First-principles data

[TM] ZrCu2SiGe in Cmcm: electronic DOS in a window of about ±0.4 eV centered on the Fermi energy = 0.274 states/eV per atom
[r²SCAN+D3(BJ)] Ga2Al2YSr in Imm2, No. 44: electronic DOS in a window of about ±0.4 eV centered on the Fermi energy = 0.459 states/eV per atom, ΔH_mix relative to SrYAl4 (F-43m) and SrYGa4 (F-43m) = -12.98 meV atom⁻¹
[r²SCAN-L] Nb2TiZr3N6 in C2/m, No. 12: electronic DOS in a window of about ±0.4 eV centered on the Fermi energy = 0.416 states/eV per atom, ΔH_mix relative to ZrNbN2 (P4/mmm) and ZrTiN2 (P4/mmm) = -13.24 meV atom⁻¹
[HSEsol+SOC] TiReSn2S8 in C2/m: electronic DOS in a window of about ±0.4 eV centered on the Fermi energy = 0.286 states/eV per atom